Simulation summary

* wurtzite aluminium nitride (No. 186), point defect $\mathrm{Au_{Al}}$, charge -1, spin 1/2, about C3v symmetry, nucleus: N with 3 Al at 1.86 Å and 1 Au at 2.15 Å, 2.15 Å from the atom with the most spin: HSE06 nitrogen-14 hyperfine interaction tensor eigenvalue closest to zero 5.97 MHz, ¹⁴N A-tensor eigenvalue of intermediate magnitude 5.97 MHz, largest-magnitude principal value of the ¹⁴N hyperfine tensor 51.8 MHz, core polarisation term of the ¹⁴N isotropic HFCC -15.1 MHz